crystal	symmetry	functional	unscreened Drude plasma frequency ħω_p [eV]	smallest eigenvalue of the unscreened plasma frequency tensor [eV]	energy of the lowest plasmon mode [eV]	plasmonic FOM (−Re ε/Im ε) at 633 nm	absorptance averaged over the solar spectrum in the opaque limit [%]	visible light transmittance of a 10 nm film [%]
LaNiPdSnAs	P4/nmm	DFT (r2SCAN)	3.60	1.79	13.68	0.22	43	33